DFT results

According to r²SCAN, Ga2Ni6Y3 (100) (Im-3m, no. 229) (terminated by 4 Ni, with Y beneath) has an E_vac − EF of 3.63 eV.
According to r²SCAN, a dilute Hf impurity in CoRu7 (P-6m2, no. 187) (remark: it replaces Ru; with a chemical potential of 0.0 eV for the replaced atom) has an E_sol relative to the pure solute element of -0.97 eV.
According to r2SCAN with HSE06 band edges, a substitutional nitrogen impurity at the phosphorus site (NP) in Ge3Na2P3 (C2/m, no. 12) (most favourable growth environment for this defect, position 4i, (x, y, z) = (0.44, 0, 0.13)) has a formation energy (charge 0, Fermi level at VBM) of 1.47 eV.
At the RPA+ on HSE06's orbitals level, interstitial silver (Ag_i) diffusion in rock-salt magnesium oxide (singly positive) (remark: this method missed its lab check) shows a ΔEm for three-dimensional migration of 0.12 eV.
According to r2SCAN+rVV10, AgBSe2 (-111) (P-1, no. 2) (Ag-terminated, with Se beneath) has a tensile surface stress τ averaged over in-plane directions of 0.0 N/m.
At the r2SCAN+rVV10 level, the (021) facet of Ta2NiS5 (tantalum nickel sulfide) (Cmcm, no. 63) (S-terminated, with S, Ta, Ni and S beneath) shows a surface relaxation Δz of the outer S atoms (relative to the slab center, outward positive) of -0.18 Å.
According to HSE06, interstitial iron (Fe_i) diffusion in zinc-blende boron arsenide (net charge 0, unpaired electrons: 2) has a ΔEm for 3D migration of 2.06 eV.
According to r²SCAN, Ga5RhU (112) (P4/mmm, no. 123) (terminated by 2 Ga, with URhGa beneath) has a tensile surface stress τ averaged over in-plane directions of 1.1 N/m.